Calculated properties

Compound & Symmetry & Method & Result & measured \\
\hline
GaMn$_2$Si & P312, no. 149 & r2SCAN & volume 13.8 Å³/atom & - \\
InSe (indium monoselenide) & I4/mcm, no. 140 & HSE06 & theoretical band gap 0.00 eV & InSe (phase not stated): band gap = 1.26 eV (direct) \\
TmFeO3 & Pnma & r2SCAN+U & formation energy -2.93 eV/atom & - \\
CdSrFr$_2$At$_6$ & P$\bar{3}$m1, no. 164 & r2SCAN+rVV10 & formation energy -1.28 eV/atom & - \\